Calculated properties

compound & system & theory & remark & result \\
\hline
an extra Ru atom in amorphous Nb2O5 & Fermi level at mid-gap & PBEsol on r²SCAN geometries & not checked against measurements; a learned potential made the glass & most stable charge state 3 e \\
α-quartz SiO2 & B(Si)–Ge(Si) complex, +1 charge state, S = 1, near-C1 symmetry & PBEsol on HSE06 geometries & HSE06, which gave the structure, may spread the hole too far & total spin population on the B atoms -0.02 electrons; total spin population on the Ge atoms 0.00 electrons; total spin population on the O atoms 2.03 electrons; total spin population on the Si atoms -0.01 electrons \\
pair of neutral Ar and La atoms in vacuum & lowest-energy spin-unrestricted solution found & scalar-relativistic Hartree-Fock & unlike r2SCAN's & number of excess majority-spin electrons at a distance of 2.8 Å 3 \\
gas-phase bond fission of GeOCl2 yielding GeCl2 + O & - & CCSD(T)//ωB97X-D3(BJ) & not checked against measurements & 0 K bond dissociation energy 3.43 eV \\
gas-phase dissociative electron attachment e⁻ + SiH(OMe) → SiH⁻ + OCH3 & - & ωB97M-V//ωB97X-D3(BJ) & not checked against measurements & 0 K thermochemical threshold energy 3.53 eV \\
bare rutile TiO2(110) & reaction Ti(HCOO)4* + 4 H* (on O) → Ti vacancy holding 4 H + Ti(HCOO)4(g) at a top Ti atom (originally bonded to 5 O), 1.15 nm² cell & rev-vdW-DF2//r²SCAN+rVV10 & not checked against measurements; a state may be metastable; sensitive to the slab's thickness & desorption energy of the volatile etch product 3.06 eV \\
zinc-blende Ge0.5Si0.5 & Y(Si), ordered structure, charge state +1, off-center Y, free-carrier scattering neglected, defect concentration 1 × 10²⁰ cm⁻³, 300 K, RTA & r²SCAN + T-matrix and Boltzmann transport & this method missed its lab check on dopants that give free carriers; rough, as its electronic state depends on the k-points; the real, disordered material conducts heat much less well; sensitive to a small gap between the defect's levels & phonon frequency at 50% thermal conductivity accumulation 1.2 THz; phonon mean free path Λ corresponding to a normalized cumulative thermal conductivity of 50% 640 nm \\
one N atom replacing one O atom in amorphous In-Ga-Zn oxide (In:Ga:Zn atomic ratio 1:1:2) & charge +1, as N bonded to an O, with O bonded to Zn at 1.99 Å, In at 2.36 Å, and N bonded to Zn at 1.94 Å, Ga at 1.95 Å, Zn at 1.98 Å & r²SCAN & a learned potential made the glass; the holes would rather be in the valence band & O–N bond length 1.537 Å; highest local vibrational mode frequency of the defect (harmonic, frozen host) 722 1/cm; Bader charge on that O atom -0.89 e; Bader charge on that N atom -0.90 e \\
amorphous oxide of Ga and Zn in the atomic ratio 5:1 & Ga atom (bonded to 5 O and 1 H; to 4 O without the defect; 1.70 Å from the defect) at an O vacancy holding one H (charge -1; as H on metal; the missing O was bonded to 3 Ga; nearest metals Ga at 1.3 Å, Ga at 2.0 Å, Ga at 2.4 Å, Ga at 3.0 Å and Ga at 3.5 Å) & HSE06 on r²SCAN geometries & such values missed their lab check; a learned potential made the glass; metals trap two of the electrons, and in HSE06 such forms are almost never as stable as charge +1 & NQCC C_Q for Ga-71 -23.4 MHz \\
gaseous RhCp(NMe3)⁺ & doublet, cation of: (cyclopentadienyl)(trimethylamine)rhodium & ωB97X-D3(BJ) & - & Rh partial atomic charge (Hirshfeld) 0.42 e; charge on the Cp moiety from Hirshfeld population analysis 0.19 e; Hirshfeld charge on the trimethylamine ligand 0.38 e; Hirshfeld spin population ρ_spin(Rh) 0.70; Hirshfeld α − β electron population of the cyclopentadienyl ligand 0.26; Hirshfeld spin population on the trimethylamine ligand 0.04 \\
iPrOH adsorbed on fluorinated monoclinic HfO2(-111), with 18.3 F per nm² & molecularly adsorbed at 0.76 per nm² & ωB97M-V//r²SCAN+rVV10 & not checked against measurements; the surface is metastable, as it has a lower form; a bond of the surface opens & adsorption energy E_ads (negative = exothermic) -1.55 eV \\
P-4m2 Si3Ge with 7.5×10²⁰ C atoms/cm³ occupying 6.25% of the Ge positions & ordered alloy, periodically repeated neutral dopants, lattice constants fixed at the undoped r2SCAN values, no SOC & HSE06 on r²SCAN geometries & not checked against measurements & Ω_cell × rms electron–dopant matrix element Mkk′ for k and k′ 0.57 Å⁻¹ apart at 0.21 eV from the band edge 14 eV Å³ \\